Calculated properties

When NaLiSe [P4/nmm, #129] is calculated with PET-MAD-S 1.6+D3(BJ) (machine-learned potential), the shear modulus (Hill average) is 20.10 GPa, the Young's modulus (Hill average) is 49.66 GPa, the elastic constant C11 is 57.32 GPa, the elastic constant C12 is 19.64 GPa, the elastic constant C13 is 17.17 GPa and the elastic constant C33 is 58.52 GPa.

We ran r2SCAN meta-GGA on Ba₄Sc₂Ni₂O₉ [Fmmm, #69] and found that its largest spin moment on one atom is 1.330 μB.